{"compound": "acid hydrolysis of the Si–O bond in the low-k organosilicate cluster model Si(CH3)2(OH)-OH by aqueous H3O⁺", "system": "3 additional explicit water molecules, 1 M etchant, associative mechanism", "method": "ωB97M-V/C-PCM//B3LYP-D4", "remark": "this method missed its lab check; probably too high, as the hydronium must stay beside the bond", "Gibbs energy barrier at 25 °C (largest rise from the reactants or any minimum reached first) [kJ/mol]": 71.5, "log10 of the Eyring rate per bond in s⁻¹ (25 °C, 1 mol/L of etchant)": 0.3}
{"compound": "aqueous cleavage of the B-N bond of B(NH2)(OH)-NHB(NH2)2 (a cluster model of boron nitride) by water", "system": "in neat water with 3 additional explicit waters, associative route", "method": "r2SCAN-D4/SMD//B3LYP-D4", "remark": "this method missed its lab check", "Gibbs energy barrier at 25 °C (largest rise from the reactants or any minimum reached first) [kJ/mol]": 69.2, "log10 of the Eyring rate per bond in s⁻¹ (25 °C, in pure water)": 0.7}
{"compound": "aqueous cleavage of the Si-H bond of Si-H at a corner of a ten-atom cage cut from silicon and capped with H, as on a (111) face (a cluster model of silicon) by water (helped by NH3)", "system": "associative alternative to the lowest reaction path identified, at 1 M etchant with 3 more explicit waters", "method": "r2SCAN-D4/SMD//B3LYP-D4", "remark": "this method missed its lab check", "Gibbs energy barrier at 25 °C (largest rise from the reactants or any minimum reached first) [kJ/mol]": 98.7}
{"compound": "the aqueous oxidation of the Zn-Se bond of Zn(OH)(H2O)2-SeH (a cluster model of ZnSe) by Br2", "system": "3 further explicit waters, etchant at 1 mol/L, multistep oxidation", "method": "r2SCAN-D4/SMD//B3LYP-D4", "remark": "this method missed its lab check; the metal has fewer neighbors than in many solids, so may react far more easily than its film; the metal may hold too few waters; ωB97M-V's barriers on metals are below measured ones", "Gibbs energy barrier at 25 °C (largest rise from the reactants or any minimum reached first) [kJ/mol]": 24.5, "log10 of the Eyring rate per bond in s⁻¹ (25 °C, 1 mol/L of etchant)": 8.5}
{"compound": "aqueous-phase oxidation of Si(OH)3-GeH3 (a cluster representing SiGe) at the Si-Ge bond by the ClO⁻ ion", "system": "oxidation in a single elementary step, 1 molar etchant, 3 more waters included explicitly", "method": "ωB97M-V/C-PCM//B3LYP-D4", "remark": "this method missed its lab check; only the oxidant's O transfer was searched, and its Cl transfer may be much faster; ωB97M-V's barriers for Ge and SiGe are far above those from measured etch rates", "Gibbs energy barrier at 25 °C (largest rise from the reactants or any minimum reached first) [kJ/mol]": 37.2, "log10 of the Eyring rate per bond in s⁻¹ (25 °C, 1 mol/L of etchant)": 6.3}
{"compound": "aqueous SiH(OH)2-SiH3 + H2O reaction assisted by H3PO4 (Si–Si cleavage in a cluster model of silicon)", "system": "associative alternative to the lowest reaction path identified, at 1 M etchant with 3 more explicit waters", "method": "r2SCAN-D4/SMD//B3LYP-D4", "remark": "this method missed its lab check", "Gibbs energy barrier at 25 °C (largest rise from the reactants or any minimum reached first) [kJ/mol]": 96.0}
{"compound": "aqueous Si-O scission with OH⁻ as the etching species (Si(OH)2F-OSiH3 cluster for SiO2)", "system": "4 additional explicit water molecules, 1 M etchant, associative mechanism", "method": "PBE0-D3(BJ)/SMD//B3LYP-D4", "remark": "this method missed its lab check", "Gibbs energy barrier at 25 °C (largest rise from the reactants or any minimum reached first) [kJ/mol]": 63.0, "log10 of the Eyring rate per bond in s⁻¹ (25 °C, 1 mol/L of etchant)": 1.7}
{"compound": "aqueous-phase oxidation of Ga(OH)2(H2O)-PH2 (a model cluster for GaP) with H2O2 at the Ga-P bond", "system": "extra explicit H2O: 4, etchant: 1 mol/L, reaction type: multistep oxidation", "method": "ωB97M-V/C-PCM//B3LYP-D4", "remark": "this method missed its lab check; probably too high, as this functional overestimates saddles with a long O-O bond; the metal has fewer neighbors than in many solids, so may react far more easily than its film; the metal may hold too few waters; ωB97M-V's barriers on metals are below measured ones", "Gibbs energy barrier at 25 °C (largest rise from the reactants or any minimum reached first) [kJ/mol]": 109.7, "log10 of the Eyring rate per bond in s⁻¹ (25 °C, 1 mol/L of etchant)": -6.4}
{"compound": "N(CH3)4⁺-assisted Si–N cleavage by aqueous OH⁻ in the Si(CH3)3-NHSiH3 model of SiCN", "system": "associative reaction path, 1 M etchant as a preformed complex, 3 added explicit waters", "method": "ωB97M-V/C-PCM//B3LYP-D4", "remark": "this method missed its lab check; ωB97M-V's Si-N barriers are far below those from measured etch rates", "Gibbs energy barrier at 25 °C (largest rise from the reactants or any minimum reached first) [kJ/mol]": 87.7, "log10 of the Eyring rate per bond in s⁻¹ (25 °C, 1 mol/L of preassociated etchant)": -2.6}
{"compound": "the aqueous cleavage of the Si-N bond of SiF3-NHSiH3 (a cluster model of silicon nitride) by HF2⁻", "system": "1 further explicit water, etchant at 1 mol/L, an alternative to the lowest path found, associative path", "method": "LC-ωPBE-D3(BJ)/SMD//B3LYP-D4", "remark": "this method missed its lab check; rough, as a constrained structure stands in for a saddle; the vibrations don't confirm a saddle; with so few waters the barrier may be far off; ωB97M-V's Si-N barriers are far below those from measured etch rates", "Gibbs energy barrier at 25 °C (largest rise from the reactants or any minimum reached first) [kJ/mol]": 41.8}
{"compound": "Si(SiH3)3-Br + HF2⁻ (Si-Br cleavage in water, cluster model of halogen-etched Si)", "system": "no additional explicit waters, 1 M etchant, associative pathway", "method": "PBE0-D3(BJ)/SMD//B3LYP-D4", "remark": "this method missed its lab check; rough, as its top isn't a saddle; with so few waters the barrier may be far off", "Gibbs energy barrier at 25 °C (largest rise from the reactants or any minimum reached first) [kJ/mol]": 31.1, "log10 of the Eyring rate per bond in s⁻¹ (25 °C, 1 mol/L of etchant)": 7.3}
{"compound": "the aqueous cleavage of the Si-N bond of Si(NH2)3-NH2 (a cluster model of silicon nitride) by NH3", "system": "3 further explicit waters, etchant at 1 mol/L, associative path", "method": "r2SCAN-D4/SMD//B3LYP-D4", "remark": "this method missed its lab check; ωB97M-V's Si-N barriers are far below those from measured etch rates", "Gibbs energy barrier at 25 °C (largest rise from the reactants or any minimum reached first) [kJ/mol]": 52.7, "log10 of the Eyring rate per bond in s⁻¹ (25 °C, 1 mol/L of etchant)": 3.6}
{"compound": "aqueous cleavage of the Si-H bond of Si(CH3)3-H (a cluster model of hydrogen-rich SiC or SiCO) by F⁻", "system": "associative alternative to the lowest reaction path identified, at 1 M etchant with 3 more explicit waters", "method": "ωB97M-V/SMD//B3LYP-D4", "remark": "this method missed its lab check", "Gibbs energy barrier at 25 °C (largest rise from the reactants or any minimum reached first) [kJ/mol]": 116.7}
{"compound": "hydrolytic Ge–O bond scission of Ge(OH)3-OH by H3O⁺ in aqueous acid", "system": "associative alternative to the lowest reaction path identified, at 1 M etchant with 3 more explicit waters", "method": "PBE0-D3(BJ)/SMD//B3LYP-D4", "remark": "this method missed its lab check; probably too high, as the hydronium must stay beside the bond", "Gibbs energy barrier at 25 °C (largest rise from the reactants or any minimum reached first) [kJ/mol]": 48.5}
{"compound": "hydrolytic cleavage of the silicon–oxygen bond of the SiO2 model compound SiF3-OSi(OH)F2 facilitated by aqueous H3PO4", "system": "associative alternative to the lowest reaction path identified, at 1 M etchant with 3 more explicit waters", "method": "r2SCAN-D4/SMD//B3LYP-D4", "remark": "this method missed its lab check; rough, as a constrained structure stands in for a saddle", "Gibbs energy barrier at 25 °C (largest rise from the reactants or any minimum reached first) [kJ/mol]": 51.2}
{"compound": "NH4⁺-assisted Zr–O cleavage by aqueous HF2⁻ in the Zr(OH)3-OZr(OH)3 model of ZrO2", "system": "3 additional H2O treated explicitly, pre-associated etchant at 1 mol dm⁻³, initial addition of the new group to the metal as an alternative to the lowest route found", "method": "LC-ωPBE-D3(BJ)/SMD//B3LYP-D4", "remark": "this method missed its lab check; the metal has fewer neighbors than in many solids, so may react far more easily than its film; the metal may hold too few waters; ωB97M-V's barriers on metals are below measured ones; forms with a further bridge, which can be much lower, were left out", "Gibbs energy barrier at 25 °C (largest rise from the reactants or any minimum reached first) [kJ/mol]": 47.5}